Computed values

RPBE gives Cu self-diffusion along the Σ7 (111) twist grain boundary in fcc Cu (remark: the same calculation in r2SCAN missed its lab check) an Em(V_Cu) along [3-2-1] of 0.58 eV, an Em(V_Cu) along [14-5] of 0.58 eV, a Cu self-interstitial migration energy along [3-2-1] of 0.13 eV and a Cu self-interstitial migration energy along [14-5] of 0.13 eV.